* one H2O molecule incorporated in a-InGaZnO4 (intact or as two OH groups), at a site beside a void where it rests at charge 0 as two hydroxyls, with O bonded to Zn at 1.92 Å, In at 2.11 Å, Zn at 2.24 Å, and O bonded to Ga at 1.96 Å, Zn at 2.17 Å, Ga at 2.20 Å: HISS (remark: a learned potential made the glass; not checked against measurements, and a related check on crystals missed; one site in one model) ΔE(molecule → 2 OH) -0.77 eV
* one added water molecule (whole or as two hydroxyls) in amorphous In-Zn oxide (In:Zn = 1:2), at a site beside a void where it rests at charge 0 as two hydroxyls, with O bonded to Zn at 1.96 Å, Zn at 1.99 Å, In at 2.21 Å, and O bonded to Zn at 1.95 Å, Zn at 2.11 Å: HSE06 (relaxed in HSE06) (remark: a learned potential made the glass; not checked against measurements, and a related check on crystals missed; one site in one model) ΔE(molecule → 2 OH) -0.13 eV
* single water molecule incorporated molecularly or as two hydroxyl groups in amorphous indium gallium zinc oxide (In:Ga:Zn = 4:2:3), at a site beside a void where it rests at charge 0 as two hydroxyls, with O bonded to Zn at 2.00 Å, In at 2.28 Å, In at 2.30 Å, and O bonded to Ga at 1.92 Å, In at 2.25 Å: DD-PBE0 (remark: a learned potential made the glass; not checked against measurements, and a related check on crystals missed; one site in one model) ΔE(molecule → 2 OH) -0.92 eV
* single water molecule incorporated molecularly or as two hydroxyl groups in amorphous indium gallium zinc oxide (In:Ga:Zn = 1:1:4), at a site beside a void where it rests at charge 0 as two hydroxyls, with O bonded to Zn at 1.97 Å, Zn at 1.98 Å, Zn at 2.00 Å, and O bonded to Zn at 1.88 Å, Zn at 2.10 Å, Ga at 2.14 Å: HSE06 (remark: a learned potential made the glass; not checked against measurements, and a related check on crystals missed; one site in one model; includes a lasting rearrangement of the glass) ΔE(molecule → 2 OH) -0.30 eV